MgAl2O4 (I4/mmm) / rSCAN (remark: doubtful: the gap is so narrow that the bands may be crossed or inverted) / calculated minimum direct energy gap: 0.433 eV
InAl2Sb3 (I-4m2) / GW (G₀W₀@PBEsol) / calculated minimum direct energy gap: 1.443 eV